Computed values

According to RPBE//rev-vdW-DF2, the decomposition of surface-bound CH₃NC(CH₂)O to surface-bound CH₃NC(CH)O and hydrogen adatom on Ru(101̄1) has a barrier height from the adsorbed reactant to the transition state of 0.38 eV.
According to rev-vdW-DF2, the reaction RhCl(CO)* → RhCl* + CO* on Rh(111) (remark: this method missed its lab check; an earlier saddle may be higher) has a barrier height from the adsorbed reactant to the transition state of 0.49 eV.
According to optB88-vdW//rev-vdW-DF2, the decomposition of surface-bound Mo(CH₃)Cl to surface-bound Mo(CH₃) and chlorine adatom on Mo(110) (remark: the same calculation in rev-vdW-DF2 missed its lab check; an earlier saddle may be higher) has a barrier height from the adsorbed reactant to the transition state of 0.38 eV.